Simulation summary

Task: estimate the r²SCAN on HSE06 geometries result for a Be–Ti defect pair (Be(Al)–Ti(Al)) in 2H-AlN (charge -1, spin 1/2, about Cs symmetry, nucleus: Al with 4 N at 1.85 to 1.92 Å, 3.07 Å from the atom with the most spin, mean of 2 alike) (remark: the isotropic part lacks core polarization).
Answer: isotropic ²⁷Al HFCC 5.63 MHz and ²⁷Al dipolar hyperfine coupling b (A∥ = a_iso + 2b) 0.96 MHz